First-principles data

Crystal, Symmetry, System, Functional, Remark, Result
"indium gallium oxide (amorphous, 1 In per 5 Ga)", -, "O vacancy holding one H (charge 0; as H on metal; the missing O was bonded to 1 In and 2 Ga; nearest metals Ga at 1.9 Å, In at 2.1 Å, Ga at 2.1 Å, Ga at 3.1 Å and Ga at 3.6 Å)", LAK on r2SCAN geometries, not checked against measurements; a learned potential made the glass; this form is never the stable one in HSE06, "standard deviation of the complete electron paramagnetic resonance line shape from hyperfine coupling to indium, gallium and hydrogen nuclei 182.7 mT; RMS field spread σB of the whole In, Ga and H EPR hyperfine pattern about its center of gravity (largest single-nucleus contribution excluded) 94.5 mT; spin-density participation ratio normalised to a cell of about 180 atoms 0.040"
amorphous In-Ga oxide (In:Ga = 1:1), -, "O atom (bonded to 2 In and 1 Ga at 1.85 to 2.12 Å), defect-free, quenched sample 3", r²SCAN, such values missed their lab check; a learned potential made the glass, oxygen-17 quadrupolar coupling C_Q 6.12 MHz; quadrupolar asymmetry parameter ηQ 0.34
wet-etch reaction in which liquid water breaks the Si-Si bond of silicon modeled as a Si(OH)3-SiH3 cluster, -, "associative route in pure H₂O, 3 explicit waters in addition to the reactants", ωB97M-V/C-PCM//B3LYP-D4, this method missed its lab check, maximum Gibbs energy rise from the reactants or any minimum to a later transition state at 25 °C 103.9 kJ/mol; log10 of the Eyring rate constant per bond (s⁻¹) in pure water at 25 °C -5.4
gas-phase silylation Ni(CH2CHCH2)Cp + SiH4 → Ni(CH2CHCH2)(SiH3) + CpH, -, -, PBE0-D3(BJ)//ωB97X-D3(BJ), "not checked against measurements; the saddle lies below the separated products; part of the path wasn't followed, so the barrier may be higher", H(TS) − H(separated reactants) at 298 K on the singlet (S = 0) surface 90.8 kJ/mol
"h-BN-like AlN with 37.5% Sc substitution on the cation sublattice, layers constrained to be planar", -, "fully relaxed Al30Sc18N48 supercell, one special quasi-random structure", r²SCAN, the same calculation in HSE06 missed its lab check, calculated VBM–CBM gap (counting any defect levels) 1.88 eV
"gallium zinc oxide (amorphous, 1 Ga per 5 Zn)", -, "O atom (bonded to 1 Ga and 3 Zn; 3.68 Å from the defect) at interstitial H (charge +1; as a hydroxyl; nearest metals Zn at 2.4 Å, Zn at 2.4 Å, Zn at 2.6 Å, Zn at 2.8 Å and Zn at 2.8 Å)", r²SCAN, "not checked against measurements; a learned potential made the glass; includes a lasting rearrangement of the glass; without the cell's charged background, about 0.2 eV higher per unit of positive charge; with the core hole its sign may differ", O 1s BE shift (initial state only) vs. mean O BE of the defect-free film 0.09 eV; defect-induced initial-state shift in the O 1s binding energy of the same atom 0.04 eV
amorphous Al2O3 with 7.2 OH/nm², -, "reaction O-H* + GeCl4 → O-GeCl3* + HCl, 1.11 nm² slab cell, gas phase at 10 Pa", transition-state theory on rev-vdW-DF2//r2SCAN+rVV10, this method missed its lab check on sticking probabilities; includes a surface proton's move; one patch of a glass that a learned potential made; the slab has a lower form, "log10(r_net / s⁻¹) per site at 150 °C, competing reactions neglected 4.2; log10(r_net / s⁻¹) per site at 250 °C, competing reactions neglected 3.7; log10(r_net / s⁻¹) per site at 350 °C, competing reactions neglected 3.1; log10(r_net / s⁻¹) per site at 450 °C, competing reactions neglected 2.6"
the reaction NH3* → NH2* + H* on Ru(0001) precovered with 2.9 tmm per nm², -, "1.02 nm² cell, tmm: trimethylenemethane", harmonic transition-state theory on rev-vdW-DF2, this method missed its lab check on clean surfaces' barriers, "log10 of the forward rate coefficient in s⁻¹ at 200 °C 4.7; log10 of the forward rate coefficient in s⁻¹ at 300 °C 6.2; log10 of the forward rate coefficient in s⁻¹ at 400 °C 7.3; base-10 logarithm of the per-site reverse rate constant in s⁻¹ at 300 °C and unit coverages 1.2; log10(reaction probability per collision from the gas) at 300 °C, site blocking by the layer ignored -8.7"
diffusion of the Co self-interstitial in bulk CoSi2, -, -, r2SCAN+rVV10, the same calculation in r2SCAN missed its lab check, migration energy (Em) 2.74 eV
amorphous SiO2 with 4.1 OH/nm², -, "reaction O-H* + MoCp2H2 → O-MoH(C5H5)2* + H2 (MoCp2H2 = bis(cyclopentadienyl)dihydridomolybdenum) at a full inhibitor layer of (dimethylamino)trimethylsilane (bound by SiMe3(NMe2) + H* → SiC3H9* + C2H7N; 2.8 per nm²), less one molecule per cell,, 1.45 nm² slab cell, gas phase at 10 Pa", transition-state theory on rev-vdW-DF2//r2SCAN+rVV10, not checked against measurements; a spectator ligand has slipped on or left its metal; one patch of a glass that a learned potential made; the slab has a lower form; with estimated vibrations, "log10(r_net / s⁻¹) per site at 150 °C, competing reactions neglected -22.2; log10(r_net / s⁻¹) per site at 250 °C, competing reactions neglected -18.1; log10(r_net / s⁻¹) per site at 350 °C, competing reactions neglected -15.2"
"indium zinc oxide (amorphous, 1 In per 1 Zn)", -, "In atom (bonded to 5 O; 3.06 Å from the defect) at an O vacancy holding two H (charge 0; as two H on metals; the missing O was bonded to 2 In and 1 Zn; nearest metals Zn at 1.9 Å, In at 2.0 Å, In at 2.1 Å, In at 3.1 Å and In at 3.4 Å)", LAK on r2SCAN geometries, "such values missed their lab check, which had only other elements; a learned potential made the glass; includes a lasting rearrangement of the glass", C_Q (e²qQ/h) of ¹¹⁵In 237 MHz
CH2CCCHCHCHCC* dissociation into CH2CCCHCHCH* and C2* on the Al/Ir-terminated IrAl(110) surface, -, -, harmonic transition-state theory on RPBE//rev-vdW-DF2, -, log10 of the forward rate coefficient in s⁻¹ at 200 °C -0.5; log10 of the forward rate coefficient in s⁻¹ at 300 °C 1.8; log10 of the forward rate coefficient in s⁻¹ at 400 °C 3.4; base-10 logarithm of the per-site reverse rate constant in s⁻¹ at 300 °C and unit coverages 2.7
Si-H bond cleavage in Si(SiH3)3-H (Si cluster model) by aqueous F⁻, -, "adduct-free direct pathway, 1 M etchant, 3 added explicit waters", ωB97M-V/C-PCM//B3LYP-D4, this method missed its lab check, maximum Gibbs energy rise from the reactants or any minimum to a later transition state at 25 °C 141.3 kJ/mol; per-bond log10 TST rate (rate in s⁻¹) for 1 M etchant at T = 25 °C -12.0
gaseous Rh(allyl)(C2H4)2, -, -, PBE0-D3(BJ), -, "dipole moment 0.40 D; highest occupied molecular orbital eigenvalue, ε_HOMO -5.79 eV; calculated HOMO–LUMO gap 5.14 eV; zero-point vibrational energy (ZPVE) 471.3 kJ/mol; standard molar entropy S°_m(298 K) 408 J/(mol K); strongest infrared absorption peak, harmonic wavenumber 3234 cm^-1"
non-crystalline In–Ga–Zn oxide with [In]:[Ga]:[Zn] = 1:3:2, -, "Ga atom (bonded to 4 O; 3.52 Å from the defect) at an O vacancy holding one H (charge -1; as H on metal; the missing O was bonded to 2 In and 1 Ga; nearest metals In at 1.4 Å, In at 1.8 Å, Ga at 2.3 Å, Zn at 3.4 Å and Zn at 3.4 Å)", LAK on r2SCAN geometries, "such values missed their lab check; a learned potential made the glass; metals trap two of the electrons, and in HSE06 such forms are almost never as stable as charge +1", nuclear quadrupole coupling constant C_Q of ⁷¹Ga 8.3 MHz
4-atom W cluster on the bare TaC(100) surface, -, most stable flat-lying geometry, r2SCAN+rVV10, -, "shortest W-W bond length in the cluster 2.51 Å; d_min to surface C 2.01 Å; qB(cluster) 0.57 e; net Hirshfeld spin moment of the cluster 0.0 Bohr magnetons; E_adh (vs. isolated cluster at its as-adsorbed geometry, positive if bound) 14.62 eV"
tetragonal polymorph of ZrO2 (P42/nmc) with 6.25% of its cation sites taken by La and 6.25% by V, -, "fully relaxed Zr28La2V2O64 supercell, one special quasi-random structure", LDA, not checked against measurements, ⟨ε∞⟩ 5.66
"slab model of the monoclinic ZrO2 (010) surface (P21/c, free-standing, 6 cation layers)", -, "uncapped, biaxial strain: +3%", HSE06 on r2SCAN+rVV10 geometries, this method missed its lab check; the k-mesh can miss a band edge, ionization energy from the bulk VBM averaged over both surfaces 8.84 eV
5-layer stack of WSe2 in AbA BcB CbC BcB AbA stacking, -, "registry given bottom first, anions in caps", optB86b-vdW, not checked against measurements, valence band edge Ev relative to the vacuum above the top surface -5.008 eV; vacuum-aligned CBM (top-side vacuum reference) -3.943 eV
wurtzite AlN, P63mc, "Ge on Al's site next to interstitial N, charge -2, atom: Ge with 4 N at 1.76 to 1.91 Å, part of the defect", PBEsol ΔSCF on r2SCAN geometries, such values missed their lab check, Ge 2p core-level shift with respect to Ge_Al in the +1 charge state -1.98 eV
CuAu3, Pm-3m, -, r2SCAN with spin–orbit coupling + Boltzmann transport, the same calculation in r2SCAN missed its lab check, intrinsic (phonon-limited) resistivity ρ at 295 K 6.13 micro-ohm cm; intrinsic (phonon-limited) resistivity ρ at 373 K 7.76 micro-ohm cm; intrinsic (phonon-limited) resistivity ρ at 673 K 13.7 micro-ohm cm
monoclinic HfO2(001) on amorphous SiO2, -, O atom (bonded to 1 Si at 1.66 Å and 1 Hf at 1.98 Å with an angle of 104°; 2.1 Å from the defect's centre; 0.7 Å into the amorphous SiO2 from the interface) at interstitial H (charge -1; 2.3 Å into the amorphous SiO2 from the interface) in a stack, HSE06 ΔSCF, atoms' shifts narrowly missed their lab check; one small model of the interface; includes a wider rearrangement of the stack; atoms move off their sites; includes this model's interface dipole, ΔEB(O 1s) relative to the average inside defect-free monoclinic HfO2 -1.49 eV
Ti(NH2)(HI)I3* dissociation into Ti(NH2)I3* and HI* on the N/Ti-terminated TiN(100) surface, -, -, RPBE//rev-vdW-DF2, this method puts whole depositions too far uphill; a pose with a barely broken bond is lower, reaction energy with each species adsorbed separately -1.20 eV
beta-silicon nitride, -, phosphorus-on-silicon substitution, r2SCAN with HSE06 band edges, this method missed its lab check, highest stable defect charge state 1 e; lowest stable charge state q -3 e